NaLiTaNbO6 (R3) by SevenNet-0 (machine-learned potential) => C$_{44}$ 42.15 GPa, highest zone-center phonon frequency of the computed cell 886.8 1/cm, energy of mixing ΔE$_{mix}$ (reference states: Li$_2$TaNbO$_6$ and Na$_2$TaNbO$_6$, both in space group R3) 14.35 meV/atom, ν (Hill average) 0.281, longitudinal sound velocity v$_l$ (polycrystalline) 5.400 km s⁻¹, speed of sound (shear waves, polycrystal) 2.982 km s⁻¹
SiGe$_3$N$_4$O$_2$ (#1), neutral vacant germanium site (VGe) (site 3 of 3), 30-atom supercell, elemental reference states by PW91 (remark: doubtful: it includes the strain energy of another functional's geometry) => defect formation energy 8.74 eV
Nb2W2S5Se3 (P3m1), I substituting for Se (site 2 of 3), 1 in 9 by PBE+D3(BJ) => cell length a 3.276 Å, lattice constant c 24.78 Å, average distance from the dopant site to its 3 nearest neighbors 2.789 Å, volume change per atom 1.327 %
Ba$_3$ZrSnO$_7$ (#107), neutral vacant oxygen site (VO) (next to 1 Sn), 24-atom host supercell by DFT-PBE => maximum host-atom displacement Δr$_{max}$ 0.123 Å
Mn$_3$Ir (#194), (0001) slab, 8.0 Å slab by WC (remark: doubtful) => computed bandgap 0.00 eV; vs measured: bulk Mn3Ir (L12 (AuCu3 type), Pm-3m): band gap 0 eV (metallic, no gap)
NaBiZr$_2$O$_6$ (#12) by DFT-PBEsol => directionally averaged hole effective mass (harmonic mean) 1.731 mₑ
Zr$_2$N (#136), (001) slab, 6.6 Å slab by DFT-PBEsol => work function Φ 3.12 eV
zirconium nitride bromide (ZrNBr) (#59), ultrathin sheet, number of layers: 2 by DFT (LDA) => directionally averaged hole effective mass (harmonic mean) 0.479 mₑ
HfSSe (#11) by r²SCAN+D3(BJ) => m$_e$* 0.75 mₑ
rutile-type calcium bromide, (001) slab, 4.4 Å slab by DFT-r2SCAN => electron affinity χ 2.22 eV
ordered Zr$_{0.75}$Ti$_{0.25}$O$_2$ (#42) by DFT-PBE (remark: doubtful: it relaxed to a cell whose proportions differ from the given one's by over 8%) => computed widest gap in the density of states around E$_F$ 3.358 eV, computed occupied-unoccupied gap 3.358 eV
Mg2SnSiO6 (R3), B substituting for Si, 1 in 4 by DFT-PBE => substitutional energy 3.85 eV
Si2CGe (P3m1), As substituting for Ge (site 2 of 3), 1 in 9 by DFT (LDA) (remark: doubtful: it includes the strain energy of another functional's geometry) => substitutional energy -0.16 eV
TiVO$_4$ (#63) by SevenNet-0 (machine-learned potential) => θ$_D$^el 407.4 K
PdSbTe (#198), (001) slab, 6.6 Å slab by DFT (LDA) => electron affinity χ 4.94 eV
hcp Cu (P63/mmc), (0001) surface, 10.6 Å film by DFT-PBE => DOS within ~0.2 eV of E$_F$ 0.350 states/eV per atom